orthorhombic Co₂NbSb₂Sc in Pmn2₁, No. 31 by DFT-r2SCAN -> mean LO phonon frequency ωLO 37 meV